First-principles data

Crystal; System; Theory; Remark; Thermochemical threshold Eth(0 K) [eV]
the gas-phase dissociative ionization e⁻ + BF3(NH3) → BF2(NH3) + F⁺ + 2 e⁻; -; B2GP-PLYP-D3(BJ)//ωB97X-D3(BJ); not checked against measurements; 24.69
gas-phase electron-impact dissociative ionization MoCl2(OH) + e⁻ → OH⁺ + MoCl2 + 2e⁻; -; PBE0-D3(BJ)//ωB97X-D3(BJ); not checked against measurements; 17.14
gas-phase dissociative ionization e⁻ + SeCl(OiPr) → Se(OiPr)⁺ + Cl + 2 e⁻; -; CCSD(T)//ωB97X-D3(BJ); not checked against measurements; 11.03
gas-phase electron-impact dissociative ionization GeF3(OH) + e⁻ → F⁺ + GeF2(OH) + 2e⁻; -; ωB97M-V//ωB97X-D3(BJ); not checked against measurements; 22.70
gas-phase electron-impact dissociative ionization MoF2Cl3 + e⁻ → Cl⁺ + MoF2Cl2 + 2e⁻; -; ωB97M-V//ωB97X-D3(BJ); not checked against measurements; 15.14
gas-phase electron-impact dissociative ionization IrHCl + e⁻ → H⁺ + IrCl + 2e⁻; -; B2GP-PLYP-D3(BJ)//ωB97X-D3(BJ); not checked against measurements; 16.40
gas-phase dissociative ionization e⁻ + ZnMe(OEt) → Zn(OEt) + CH3⁺ + 2 e⁻; -; r2SCAN-D4//ωB97X-D3(BJ); not checked against measurements; 13.15
the gas-phase ion-pair formation e⁻ + RhF2(NH2) → RhF(NH2)⁺ + F⁻ + e⁻; -; B2GP-PLYP-D3(BJ)//ωB97X-D3(BJ); "not checked against measurements; a ground state's spin is unsure; spin-contaminated"; 9.34
reaction RuI(CO)4(g) + e⁻ → Ru(CO)4⁺(g) + I⁻(g) + e⁻; -; PBE0-D3(BJ)//ωB97X-D3(BJ); not checked against measurements; 6.51
the gas-phase dissociative electron attachment e⁻ + SiHF2Br → SiF2Br⁻ + H; -; ωB97M-V//ωB97X-D3(BJ); not checked against measurements; 1.20
the gas-phase dissociative electron attachment e⁻ + ZrClBr3 → ZrClBr2 + Br⁻; -; B2GP-PLYP-D3(BJ)//ωB97X-D3(BJ); not checked against measurements; 1.09
gas-phase electron-impact dissociative ionization IrCl2Br2 + e⁻ → Cl⁺ + IrClBr2 + 2e⁻; -; CCSD(T)//ωB97X-D3(BJ); "not checked against measurements; a ground state's spin is unsure"; 15.07
gas-phase dissociative electron attachment e⁻ + GeMe(OMe)3 → Ge(OMe)3⁻ + CH3; -; ωB97M-V//ωB97X-D3(BJ); not checked against measurements; 0.84
the gas-phase dissociative electron attachment e⁻ + SO2Cl → SO2⁻ + Cl; -; B2GP-PLYP-D3(BJ)//ωB97X-D3(BJ); not checked against measurements; -0.78
gas-phase dissociative ionization e⁻ + AlCpH2 → AlH2⁺ + Cp + 2 e⁻; -; PBE0-D3(BJ)//ωB97X-D3(BJ); not checked against measurements; 10.55
the gas-phase dissociative electron attachment e⁻ + AsCl2(SH) → AsCl(SH) + Cl⁻; -; CCSD(T)//ωB97X-D3(BJ); not checked against measurements; -0.43
gas-phase ion-pair formation e⁻ + BHEt → BEt⁺ (rearranged) + H⁻ + e⁻; -; PBE0-D3(BJ)//ωB97X-D3(BJ); not checked against measurements; 10.94
gas-phase dissociative electron attachment e⁻ + NiCpF → NiF + Cp⁻; -; r2SCAN-D4//ωB97X-D3(BJ); "not checked against measurements; an electronic state is unsure"; 2.22
gas-phase dissociative ionization e⁻ + CH3C≡CH → CH3CC + H⁺ + 2 e⁻; parent molecule: propyne; CCSD(T)//ωB97X-D3(BJ); -; 19.30
reaction AlCl(OH2)(g) + e⁻ → Al(OH2)⁺(g) + Cl⁻(g) + e⁻; -; ωB97M-V//ωB97X-D3(BJ); not checked against measurements; 6.54
GeCl(OH)2 + Cl⁻ channel of DEA to gaseous GeCl2(OH)2; -; ωB97M-V//ωB97X-D3(BJ); not checked against measurements; 0.38
electron-impact fragmentation of HfCl2(OH) gas into the positive ion HfCl2⁺ and the negative ion OH⁻; -; B2GP-PLYP-D3(BJ)//ωB97X-D3(BJ); not checked against measurements; 11.45
gas-phase electron-impact dissociative ionization ZrCl3(OSiH3) + e⁻ → Cl⁺ + ZrCl2(OSiH3) + 2e⁻; -; CCSD(T)//ωB97X-D3(BJ); not checked against measurements; 17.88
electron-impact ion-pair formation from gas-phase IrF3(NH2) producing IrF3⁻ and NH2⁺; -; ωB97M-V//ωB97X-D3(BJ); "not checked against measurements; a ground state's spin is unsure"; 11.20
gas-phase dissociative electron attachment e⁻ + CH2=CMeCOOMe → CH3C(CH2)CO2⁻ + CH3; parent molecule: methyl methacrylate; B2GP-PLYP-D3(BJ)//ωB97X-D3(BJ); not checked against measurements; 0.27
the gas-phase dissociative electron attachment e⁻ + MoSF4 → MoF4⁻ + S; -; PBE0-D3(BJ)//ωB97X-D3(BJ); not checked against measurements; 1.32
the gas-phase dissociative ionization e⁻ + ClCN → CCl⁺ + N + 2 e⁻; parent molecule: cyanogen chloride; CCSD(T)//ωB97X-D3(BJ); -; 16.57
gas-phase dissociative ionization e⁻ + Hf(NH2)2(NMe2)2 → Hf(NH2)(NMe2)2⁺ + NH2 + 2 e⁻; -; B2GP-PLYP-D3(BJ)//ωB97X-D3(BJ); not checked against measurements; 9.96
reaction MoOCl(NH2)(g) + e⁻ → MoCl(NH2)⁺(g) + O(g) + 2e⁻; -; PBE0-D3(BJ)//ωB97X-D3(BJ); "not checked against measurements; a ground state's spin is unsure"; 13.95
electron-impact fragmentation of AlH(NCO) gas into the positive ion AlH⁺ and the negative ion NCO⁻; -; r2SCAN-D4//ωB97X-D3(BJ); not checked against measurements; 8.72
gas-phase dissociative electron attachment e⁻ + GeMe3(OtBu) → GeMe3⁻ + OtBu; -; PBE0-D3(BJ)//ωB97X-D3(BJ); not checked against measurements; 2.72
the gas-phase dissociative ionization e⁻ + SiH3CH2SiH2Me → SiH3CH2SiHCH3 + H⁺ + 2 e⁻; parent molecule: 1,3-disilabutane; B2GP-PLYP-D3(BJ)//ωB97X-D3(BJ); not checked against measurements; 17.42